DFT results

Crystal & Symmetry & Case & Method & Remark & Result \\
\hline
SrCdAsI & R-3m & on the lattice of SrZnAsI & PET-OMat-S+D3(BJ) (machine-learned potential) & - & lowest zone-center optical phonon frequency (negative if imaginary) 30.62 cm-1 \\
hexagonal PrAuPb & P6$_3$mc & - & HSE06 & - & magnetization M 0.68 μB per atom \\
orthorhombic BaSrCa$_2$Ge$_2$ & Pmn2$_1$ & - & HLE17 & - & hole effective mass m$_h$* harmonically averaged over directions 0.533 m_e \\
FrScO2 & P63/mmc & - & HSE03+SOC & without LO-TO splitting & ω$_{max}$(Γ) 564 cm-1 \\